Calculated properties

Within r²SCAN+rVV10, CsIn2SbAs in R-3m, rhombohedral is found to have a calculated density of 5.31 g/cc, an energy relative to the most stable decomposition products of 75 meV per atom, a cohesive energy of the solid of 2.78 eV/atom and a Fermi-level density of states of 0.28 per eV per atom.

MnZn3 in P63/mmc, hexagonal was studied in r²SCAN, where its calculated density equals 7.46 g/cc, its energy relative to the most stable decomposition products equals -17 meV per atom, its cohesive energy of the solid equals 2.01 eV/atom and its Fermi-level density of states equals 0.39 per eV per atom.

Within r²SCAN+rVV10, SnGeTe2 in P63mc is found to have a calculated density of 6.08 g/cc, an energy relative to the most stable decomposition products of 47 meV per atom and a cohesive energy of the solid of 3.26 eV/atom.

Within r²SCAN, Hf2TlC MAX phase is found to have a calculated density of 13.41 g/cc, an energy relative to the most stable decomposition products of -41 meV per atom, a cohesive energy of the solid of 6.33 eV/atom and a Fermi-level density of states of 0.23 per eV per atom. In experiments on it, the density is 13.65 g/cm³ (M2AX (211 MAX phase), theoretical density from lattice parameters).